Simulation summary

CaLa2Bi2 [Pnma] by r2SCAN (remark: the crystal is unstable) -> energy liberated by reaction with solid Al 1.54 eV per Al atom
Si1 Ta2 [I4/mcm] by r2SCAN -> energy liberated by reaction with solid Al 0.88 eV per Al atom, first-step aluminum uptake by weight of starting material 1.4 %
Hf1 N2 Zr1 [P4/mmm] by r2SCAN (remark: the crystal is unstable) -> energy liberated by reaction with solid Al 0.43 eV per Al atom
LaMg6Ge2 [P4/mmm] by r2SCAN (remark: the crystal is unstable) -> energy liberated by reaction with solid Al 0.32 eV per Al atom